Calculated properties

Pd4Cu3In2 [C2/m, monoclinic], (001) surface, 15.9 Å thick; DFT (r2SCAN); electronic DOS in a window of about ±0.2 eV centered on the Fermi energy: 0.315 states/eV per atom
NiAs-type TiS, point defect Ru_Ti, on 1 of 18 sublattice sites; hybrid DFT (HSE06); electronic DOS in a window of about ±0.4 eV centered on the Fermi energy: 0.483 states/eV per atom